Simulation summary

1. TaAu₄ (space group I4/mmm), Ti atom occupying a Ta lattice site (TiTa), 1 in 5: MS1 (remark: doubtful: it includes the strain energy of another functional's geometry) substitution energy -0.80 eV
2. Sn₂Ge₃STe₄ (space group Cm), Li atom occupying a Ge lattice site (LiGe) (6-fold site), 1 in 9: DFT-PBEsol substitution energy -1.62 eV
3. Cs2SrSn2S4 (space group C2/m), In substituting for Sn, 1 in 6: DFT-r2SCAN substitution energy -0.08 eV
4. Ti₂NbAl₉ (space group I4/mmm), Sc atom occupying a Ti lattice site (ScTi), 1 in 8: DFT-HSE06 (remark: doubtful: it includes the strain energy of another functional's geometry) substitution energy 0.38 eV
5. SnSi₆Ge₇ (space group Cm), Sb atom occupying a Ge lattice site (SbGe) (site 7 of 7), 1 in 21: PET-OMAD-S (machine-learned potential) substitution energy 0.73 eV
6. thortveitite-type Ca2As2O7 (space group C2/m), Sn substituting for As, 1 in 6: r²SCAN+D3(BJ) (remark: doubtful: it includes the strain energy of another functional's geometry) substitution energy 2.23 eV
7. stannite Cu₂HgSiTe₄ (space group I4̄2m), Sb atom occupying a Si lattice site (SbSi), 1 in 5: SevenNet-l3i5 (machine-learned potential) substitution energy 0.29 eV
8. CaZnSi (space group P63/mmc), Ni substituting for Zn, 1 in 8: PET-OMat-S (machine-learned potential) substitution energy 0.09 eV
9. Y₄S₃O₄ (space group Amm2), F atom occupying an O lattice site (FO) (site 2 of 3), 1 in 12: DFT (LDA) (remark: doubtful: it includes the strain energy of another functional's geometry) substitution energy 0.53 eV
10. La₂RuNi₃Si₄ (space group P4̄m2), Fe atom occupying a Ru lattice site (FeRu), 1 in 4: DFT-HSE06 substitution energy 2.31 eV
11. Mg₄YCu (space group Cmmm), Cd atom occupying a Mg lattice site (CdMg) (site 2 of 6), 1 in 32: DFT-HSE06 substitution energy -0.32 eV
12. γ′-Pt₃Al, Sn atom occupying an Al lattice site (SnAl), 1 in 8: mBEEF (remark: doubtful: it includes the strain energy of another functional's geometry) substitution energy 1.76 eV
13. ilmenite-type LiNbO3 (space group R-3), In substituting for Nb, 1 in 8: DFT-HSE06 substitution energy 9.91 eV
14. hexagonal InGaO₃, Al atom occupying an In lattice site (AlIn), 1 in 8: r²SCAN+D3(BJ) substitution energy -2.81 eV
15. Pd2BiO4 (space group P-1), In substituting for Bi, 1 in 4: DFT-PBEsol substitution energy -0.01 eV
16. awaruite (Ni₃Fe), Ru atom occupying a Fe lattice site (RuFe), 1 in 8: DFT-PBEsol substitution energy 0.99 eV